Calculated properties

| Compound | Space group | System | Theory | Remark | Result |
|---|---|---|---|---|---|
| Sn$_2$OH$_2$ | No. 12 | +1.5% (010) biaxial strain | HSE06@PBE | - | calculated band gap 0.79 eV |
| ordered W$_{0.5}$Mo$_{0.5}$N | No. 156 | - | vdW-DF-cx | doubtful: it includes the strain energy of another functional's geometry | formation energy -0.72 eV/atom |
| berlinite AlPO$_4$ | No. 152 | - | mBJ | - | calculated smallest direct gap 8.415 eV |
| ErHfC$_4$ | No. 47 | - | PET-OMat-S (machine-learned potential) | - | formation energy 0.28 eV/atom |